osbornite (TiN), platinum-for-titanium substitution (Pt_Ti), 1 out of 27
functional: HSE06
substitution energy E_sub: 7.89 eV

Hf2PdNi3Al2 [P-4m2], Fe substituting for Ni (site 2 of 3), 1 in 12
functional: r2SCAN
a: 4.321 Å
c lattice constant: 6.179 Å
average bond length at the dopant site (8 nearest neighbors): 2.619 Å
relative change in volume per atom: -0.200 %

VTi₂Se₆ [C2/m]
functional: mBEEF
remark: doubtful: it includes the strain energy of another functional's geometry
E_form: -0.99 eV/atom

TlKSe₃(110) slab [Cmc2₁], film 6.0 angstroms in thickness
functional: r2SCAN
IP: 4.50 eV

Zn₃Mg₂SSe₄(010) slab [Cm], film 4.0 angstroms in thickness
functional: HSE06
theoretical direct gap E_g,dir: 3.780 eV

GaIn₃Te₂Se₂ [Pm]
functional: HSE06+D3
ΔE_mix vs. R3m In₃GaSe₄ and R3m In₃GaTe₄: 9.913 meV/atom

Ru₃Sc₃BP₂ [P6̄2m]
functional: OFR2
DOS near E_F (about ±0.4 eV): 0.251 states/eV per atom

AlAg₂PtMo₁₂ [P2/m], neutral antisite molybdenum on the silver sublattice (Mo_Ag) (site 2 of 2), periodic cell with 32 atoms
functional: BEEF-vdW
DOS near E_F (about ±0.4 eV): 0.802 states/eV per atom

PdTiSi [P6̄2m]
functional: PBEsol
volume per atom: 14.5 Å3/atom

CoFe₃Nb₂ [R3̄m]
functional: MS-B86bl
DOS near E_F (about ±0.4 eV): 1.143 states/eV per atom
near-E_F spin polarization: -3.49 %
highest spin magnetic moment among all atomic sites: 1.812 μ_B

NiRb₂As₂(100) slab [Cmcm], film 13.5 angstroms in thickness
functional: HSE06
theoretical direct gap E_g,dir: 0.685 eV

Al₃ZnPd₄La₂ [C222], gallium-for-aluminum substitution (Ga_Al) (4-fold site), 1 out of 9
functional: r2SCAN
DOS near E_F (about ±0.4 eV): 0.631 states/eV per atom

Al₄GaAs₃Sb₂ [I4̄m2]
functional: r2SCAN
a: 4.153 Å
c lattice constant: 29.43 Å

Pb4SnSeTe4 [R-3m], (11-20) surface, 4.5 Å film
functional: optB88-vdW
CBM depth below vacuum: 3.60 eV

Y₃CBi [P4/mbm]
functional: PET-OMAD-S (machine-learned potential)
remark: doubtful
volume per atom: 22.9 Å3/atom

Nb2Mo3 [R-3m]
functional: r²SCAN+rVV10
DOS near E_F (about ±0.2 eV): 0.531 states/eV per atom

CsAgBr3 [I4/mmm]
functional: BEEF-vdW
volume per atom: 36.5 Å3/atom

Ga₂MgSe₄ [P4̄2m]
functional: PBEsol
compression modulus: 41 GPa

ordered Ta₀.₂₅Nb₀.₇₅Cr₂ [P4̄m2]
functional: PET-OMat-S (machine-learned potential)
compression modulus: 220 GPa

AlMg₂NaS₄(100) slab [I4̄2m], film 9.0 angstroms in thickness
functional: r²SCAN+rVV10
surface formation energy: 0.92 J/m^2

AuBa₂N [R3̄m], phosphorus-for-nitrogen substitution (P_N), 1 out of 13
functional: PBEsol
remark: doubtful: this method may have relaxed the cell to another structure than the given one
theoretical maximum gap around the Fermi energy: 0.418 eV
theoretical HOMO-LUMO gap: 0.418 eV

Ti6C5O [C2/m], (010) surface, 9.1 Å film
functional: HSE06
DOS near E_F (about ±0.2 eV): 0.330 states/eV per atom

ordered Hf₀.₅Ti₁.₅Cu(110) slab [P4mm], film 8.4 angstroms in thickness
functional: r²SCAN+SOC
DOS near E_F (about ±0.2 eV): 1.218 states/eV per atom

Zn₂Ag₅Mg [I4/mcm], neutral antisite silver on the magnesium sublattice (Ag_Mg), periodic cell with 32 atoms
functional: HSE06
DOS near E_F (about ±0.4 eV): 0.239 states/eV per atom

MgZn4Se5 [I-4], (100) surface, 9.0 Å film
functional: HSEsol
theoretical direct gap E_g,dir: 2.164 eV

Ni₅Pd₂Fe(100) slab [I4/mmm], film 3.6 angstroms in thickness
functional: HSE06
magnetic moment per atom: 1.09 μ_B/atom

Ag₄Zr [C2/m]
functional: LDA
DOS near E_F (about ±0.4 eV): 0.410 states/eV per atom

D011 Al₃Ni
functional: r²SCAN+SOC
DOS near E_F (about ±0.4 eV): 0.267 states/eV per atom

chalcopyrite InCuSe₂ [I4̄2d], rhodium-for-indium substitution (Rh_In), 1 out of 8
functional: r2SCAN
substitution energy E_sub: 2.01 eV

La2ScZn [P4mm], (110) surface, 5.0 Å film
functional: r2SCAN
average nearest-neighbor distance: 2.947 Å
height difference between the highest and lowest nuclei in the film: 2.747 Å
shortest interatomic distance: 2.727 Å

Ba3VO5 [I4/mcm], neutral Ba vacancy (10-fold site), 36-atom cell
functional: PBE0
theoretical maximum gap around the Fermi energy: 2.936 eV
theoretical HOMO-LUMO gap: 2.936 eV
net spin magnetic moment per cell: 2 μ_B
highest spin magnetic moment among all atomic sites: 0.904 μ_B

Cu₃Pd₃Mg₂ [Pmmm], neutral copper vacancy (V_Cu) (next to 4 Cu, 4 Mg and 4 Pd), periodic cell with 32 atoms
functional: HSE06
DOS near E_F (about ±0.4 eV): 0.201 states/eV per atom